First-principles data

r²SCAN+rVV10 predicts that a shorted capacitor of polar (Pca21) Hf0.5Zr0.5O2 (001) between Ti-ended TiN(111) electrodes (8 cation planes thick, ordered alloy, rock-salt TiN strained to fit the film, abrupt single-domain model, polarization counted from cubic fluorite, with 1/2 F added for each outermost cation at its top interface, polarized toward the top interface) (remark: not checked against measurements; sensitive to spin; the reference film became distorted at an interface) has a top-interface n-type SBH change from its stoichiometric value of 0.40 eV.

RPBE on r²SCAN+rVV10 geometries gives a shorted capacitor of polar (Pca21) Hf0.5Zr0.5O2 (001) between W(110) electrodes (8 cation planes thick, ordered alloy, bcc W strained to fit the film, abrupt single-domain model, polarization counted from cubic fluorite, with 1/2 O removed and 1/2 F added for each outermost cation at its top interface, polarized toward the top interface) (remark: not checked against measurements) a top-interface n-type SBH change from its stoichiometric value of -0.12 eV.

TASK on r²SCAN+rVV10 geometries predicts that a shorted capacitor of wurtzite Al0.67Sc0.33N (0001) between Mo(110) electrodes (8 cation planes thick, ordered alloy with zigzag chains of the rarer cation, bcc Mo strained to fit the film, abrupt single-domain model, with 1/3 N removed and 1/3 O added for each outermost cation at its top interface, polarized away from the top interface) (remark: not checked against measurements) has a top-interface n-type SBH change from its stoichiometric value of -0.01 eV.

TASK on r²SCAN+rVV10 geometries predicts that a shorted capacitor of polar (Pca21) Hf0.5Zr0.5O2 (111) between Ir(111) electrodes (6 cation planes thick, ordered alloy, fcc Ir strained to fit the film, abrupt single-domain model, polarization counted from cubic fluorite, with 1/2 F added for each outermost cation at its top interface, polarized toward the top interface) (remark: not checked against measurements) has a top-interface n-type SBH change from its stoichiometric value of 0.25 eV.